{"compound": "NH2 adsorbed on H-terminated Ge(111), with one H on each top Ge atom", "system": "adsorbed without dissociation, 0.80/nm²", "method": "r2SCAN+rVV10", "remark": "at best metastable, as a reacted form is lower in r2SCAN+rVV10; a bond of the surface opens", "energy cost of deforming the surface to its adsorbed geometry [eV]": 1.75, "deformation energy of the adsorbate [eV]": 0.03, "interaction energy between the distorted adsorbate and distorted surface [eV]": -2.58, "nonlocal correlation contribution to the adsorption energy (dispersion) [eV]": -0.12, "zero-point energy change upon adsorption (ΔZPE) [eV]": 0.18, "ω_max of the adsorbate (harmonic) [cm^-1]": 3548}
{"compound": "HBr adsorbed on silicon (100)-(2×1) terminated with one Br per dimer atom", "system": "adsorbed without dissociation, 0.85/nm²", "method": "r2SCAN+rVV10", "energy cost of deforming the surface to its adsorbed geometry [eV]": 0.00, "deformation energy of the adsorbate [eV]": 0.00, "interaction energy between the distorted adsorbate and distorted surface [eV]": -0.21, "nonlocal correlation contribution to the adsorption energy (dispersion) [eV]": -0.10, "zero-point energy change upon adsorption (ΔZPE) [eV]": 0.02, "ω_max of the adsorbate (harmonic) [cm^-1]": 2582}
{"compound": "CoCp2 adsorbed on bare In0.5Ga0.5As(110)", "system": "coverage 0.69 per nm², intact", "method": "r2SCAN+rVV10", "remark": "the alloy is an ordered stand-in", "energy cost of deforming the surface to its adsorbed geometry [eV]": 0.10, "deformation energy of the adsorbate [eV]": 0.12, "interaction energy between the distorted adsorbate and distorted surface [eV]": -1.26, "nonlocal correlation contribution to the adsorption energy (dispersion) [eV]": -0.43}
{"compound": "Ru(EtCp)2 adsorbed on GaN(0001), with OH on three in four of the top Ga atoms and H2O on the rest", "system": "adsorbed without dissociation, 0.95/nm²", "method": "r2SCAN+rVV10", "remark": "the slab has an unscreened polarization field; the surface is metastable, as it has a lower form", "energy cost of deforming the surface to its adsorbed geometry [eV]": 0.07, "deformation energy of the adsorbate [eV]": 0.02, "interaction energy between the distorted adsorbate and distorted surface [eV]": -0.89, "nonlocal correlation contribution to the adsorption energy (dispersion) [eV]": -0.61}
{"compound": "adsorption structure of Cl2 on bare, non-hydroxylated m-HfO2(001)", "system": "adsorbed without dissociation, 0.95/nm²", "method": "r2SCAN+rVV10", "remark": "partly dissociated, with a bond stretched by over 18%; the surface is metastable, as it has a lower form; at best metastable, as a reacted form is lower in r2SCAN+rVV10; a bond of the surface opens", "energy cost of deforming the surface to its adsorbed geometry [eV]": 1.33, "deformation energy of the adsorbate [eV]": 0.89, "interaction energy between the distorted adsorbate and distorted surface [eV]": -3.23, "nonlocal correlation contribution to the adsorption energy (dispersion) [eV]": -0.26, "zero-point energy change upon adsorption (ΔZPE) [eV]": 0.04, "ω_max of the adsorbate (harmonic) [cm^-1]": 381}
{"compound": "MoCl5 adsorbed on a free monolayer of WS2", "system": "coverage 0.72 per nm², intact", "method": "r2SCAN+rVV10", "remark": "the gap nearly closes, so it's sensitive to the cell and method", "energy cost of deforming the surface to its adsorbed geometry [eV]": 0.00, "deformation energy of the adsorbate [eV]": 0.00, "interaction energy between the distorted adsorbate and distorted surface [eV]": -0.50, "nonlocal correlation contribution to the adsorption energy (dispersion) [eV]": -0.36, "zero-point energy change upon adsorption (ΔZPE) [eV]": 0.01, "ω_max of the adsorbate (harmonic) [cm^-1]": 440}
{"compound": "β-Si3N4(0001) with 6.0 Si-H and 6.0 NH per nm² and adsorbed CH4", "system": "adsorbed without dissociation, 0.67/nm²", "method": "r2SCAN+rVV10", "energy cost of deforming the surface to its adsorbed geometry [eV]": 0.00, "deformation energy of the adsorbate [eV]": 0.00, "interaction energy between the distorted adsorbate and distorted surface [eV]": -0.17, "nonlocal correlation contribution to the adsorption energy (dispersion) [eV]": -0.11, "zero-point energy change upon adsorption (ΔZPE) [eV]": 0.04, "ω_max of the adsorbate (harmonic) [cm^-1]": 3143}
{"compound": "BCl3 over Pt(111) partly covered by a (2×2) O adlayer of one-quarter monolayer in fcc threefold hollows", "system": "adsorbed without dissociation, 0.94/nm²", "method": "r2SCAN+rVV10", "remark": "partly dissociated, with a bond stretched by over 18%; a bond of the surface opens", "energy cost of deforming the surface to its adsorbed geometry [eV]": 2.26, "deformation energy of the adsorbate [eV]": 3.21, "interaction energy between the distorted adsorbate and distorted surface [eV]": -7.35, "nonlocal correlation contribution to the adsorption energy (dispersion) [eV]": -0.49, "zero-point energy change upon adsorption (ΔZPE) [eV]": 0.02, "ω_max of the adsorbate (harmonic) [cm^-1]": 1250}